monoclinic Al7P6Sb [Cm, #8]
functional: PBEsol
remark: doubtful
average electron effective mass: 0.32 m_0

trigonal BaFeO6Pt [P-31c, #163], spin polarisation off
functional: r²SCAN-L
density of states within about 0.4 eV of the Fermi energy: 0.770 states/eV per atom
energy relative to the ferromagnetically initialized state: 618.6 meV per Fe atom